At the r2SCAN meta-GGA level, tetragonal Nb2IrPd (space group P4/mmm) shows a cell volume per atom of 16.0 Å³ per atom. According to PET-OMAD-S (machine-learned potential), hexagonal La2GaAl2Ge (space group P-6m2) has a cell volume per atom of 23.2 Å³ per atom. According to r2SCAN+rVV10, trigonal NiRe2O8 (space group P-3m1) has a cell volume per atom of 15.0 Å³ per atom. At the r2SCAN meta-GGA level, KLi2NiO2 (space group I4/mmm) shows a cell volume per atom of 12.7 Å³ per atom.